Simulation summary

free pair of neutral hydrogen and calcium atoms, lowest electronic state found, relative to the separate atoms by scalar-relativistic ωB97M-V (remark: not checked against measurements) => E_int at R = 0.25 Å 351.4 eV, E_int at R = 0.3 Å 247.8 eV, E_int at R = 0.35 Å 178.4 eV, E_int at R = 0.4 Å 130.2 eV, E_int at R = 0.45 Å 96.27 eV, E_int at R = 0.5 Å 72.15 eV
free pair of neutral phosphorus and rubidium atoms, lowest electronic state found, relative to the separate atoms by scalar-relativistic r2SCAN (remark: not checked against measurements) => E_int at R = 1.1 Å 78.88 eV, E_int at R = 1.2 Å 52.39 eV, E_int at R = 1.3 Å 34.66 eV, E_int at R = 1.4 Å 22.95 eV, E_int at R = 1.5 Å 15.26 eV, E_int at R = 1.6 Å 10.21 eV
free pair of neutral boron and oxygen atoms, lowest electronic state found, relative to the separate atoms by scalar-relativistic ωB97M-V (remark: not checked against measurements) => E_int at R = 0.05 Å 8368.3 eV, E_int at R = 0.07 Å 5372.6 eV, E_int at R = 0.1 Å 3243.3 eV, E_int at R = 0.125 Å 2299.2 eV, E_int at R = 0.15 Å 1695.7 eV, E_int at R = 0.2 Å 995.1 eV
free pair of neutral nitrogen and gallium atoms, lowest electronic state found, relative to the separate atoms by scalar-relativistic LDA (remark: not checked against measurements) => E_int at R = 1.5 Å -1.800 eV, E_int at R = 1.6 Å -2.559 eV
free pair of neutral magnesium and aluminum atoms, lowest electronic state found, relative to the separate atoms by scalar-relativistic ωB97M-V (remark: not checked against measurements) => E_int at R = 0.8 Å 101.2 eV, E_int at R = 0.9 Å 64.66 eV, E_int at R = 1 Å 43.54 eV, E_int at R = 1.1 Å 30.75 eV, E_int at R = 1.2 Å 22.57 eV, E_int at R = 1.3 Å 17.00 eV
an isolated pair of neutral Rb and Xe atoms, lowest electronic state found, relative to the separate atoms by scalar-relativistic r2SCAN (remark: not checked against measurements) => E_int at R = 0.7 Å 1006.7 eV, E_int at R = 0.8 Å 616.1 eV, E_int at R = 0.9 Å 396.1 eV, E_int at R = 1 Å 267.5 eV, E_int at R = 1.1 Å 187.0 eV, E_int at R = 1.2 Å 132.8 eV
free pair of neutral oxygen and mercury atoms, lowest electronic state found, relative to the separate atoms by scalar-relativistic MP2 (remark: not checked against measurements) => E_int at R = 1.1 Å 40.75 eV, E_int at R = 1.2 Å 23.78 eV, E_int at R = 1.3 Å 13.31 eV, E_int at R = 1.4 Å 6.965 eV, E_int at R = 1.5 Å 3.240 eV, E_int at R = 1.6 Å 1.158 eV
free pair of neutral sodium and mercury atoms, lowest electronic state found, relative to the separate atoms by scalar-relativistic ωB97M-V (remark: not checked against measurements) => E_int at R = 0.25 Å 8394.6 eV, E_int at R = 0.3 Å 5385.8 eV, E_int at R = 0.35 Å 3632.4 eV, E_int at R = 0.4 Å 2546.0 eV, E_int at R = 0.45 Å 1828.3 eV, E_int at R = 0.5 Å 1334.0 eV
free pair of neutral silicon and zinc atoms, lowest electronic state found, relative to the separate atoms by scalar-relativistic ωB97M-V (remark: not checked against measurements) => E_int at R = 0.2 Å 8019.0 eV, E_int at R = 0.25 Å 5037.9 eV, E_int at R = 0.3 Å 3293.5 eV, E_int at R = 0.35 Å 2225.8 eV, E_int at R = 0.4 Å 1546.0 eV, E_int at R = 0.45 Å 1108.2 eV
free pair of neutral helium and manganese atoms, lowest electronic state found, relative to the separate atoms by scalar-relativistic PBE0 (remark: not checked against measurements) => E_int at R = 0.05 Å 10024.9 eV, E_int at R = 0.07 Å 6344.9 eV, E_int at R = 0.1 Å 3754.8 eV, E_int at R = 0.125 Å 2648.8 eV, E_int at R = 0.15 Å 1965.3 eV, E_int at R = 0.2 Å 1178.9 eV
free pair of neutral calcium and ruthenium atoms, lowest electronic state found, relative to the separate atoms by scalar-relativistic PBE0 (remark: not checked against measurements) => E_int at R = 0.6 Å 883.1 eV, E_int at R = 0.7 Å 523.0 eV, E_int at R = 0.8 Å 303.3 eV, E_int at R = 0.9 Å 178.7 eV, E_int at R = 1 Å 107.9 eV, E_int at R = 1.1 Å 66.17 eV
free pair of neutral hafnium and tantalum atoms, lowest electronic state found, relative to the separate atoms by scalar-relativistic PBE0 (remark: not checked against measurements) => E_int at R = 0.4 Å 9978.4 eV, E_int at R = 0.45 Å 6944.8 eV, E_int at R = 0.5 Å 4894.4 eV, E_int at R = 0.6 Å 2495.3 eV, E_int at R = 0.7 Å 1330.3 eV, E_int at R = 0.8 Å 748.1 eV
free pair of neutral boron and rhodium atoms, lowest electronic state found, relative to the separate atoms by scalar-relativistic MP2 (remark: not checked against measurements) => E_int at R = 0.125 Å 10303.1 eV, E_int at R = 0.15 Å 7459.9 eV, E_int at R = 0.2 Å 4399.3 eV, E_int at R = 0.25 Å 2821.3 eV, E_int at R = 0.3 Å 1860.5 eV, E_int at R = 0.35 Å 1262.7 eV
free pair of neutral aluminum and selenium atoms, lowest electronic state found, relative to the separate atoms by scalar-relativistic CCSD(T) (remark: not checked against measurements) => E_int at R = 0.2 Å 8430.2 eV, E_int at R = 0.25 Å 5281.8 eV, E_int at R = 0.3 Å 3448.9 eV, E_int at R = 0.35 Å 2334.2 eV, E_int at R = 0.4 Å 1642.4 eV, E_int at R = 0.45 Å 1198.9 eV
an isolated pair of neutral Nb and Ta atoms, lowest electronic state found, relative to the separate atoms by scalar-relativistic r2SCAN (remark: not checked against measurements) => E_int at R = 0.8 Å 595.0 eV, E_int at R = 0.9 Å 353.6 eV, E_int at R = 1 Å 211.2 eV
free pair of neutral beryllium and krypton atoms, lowest electronic state found, relative to the separate atoms by scalar-relativistic CCSD(T) (remark: not checked against measurements) => E_int at R = 2.4 Å 0.739 eV, E_int at R = 2.6 Å 0.475 eV, E_int at R = 2.8 Å 0.292 eV, E_int at R = 3 Å 0.170 eV, E_int at R = 3.25 Å 0.077 eV, E_int at R = 3.5 Å 0.028 eV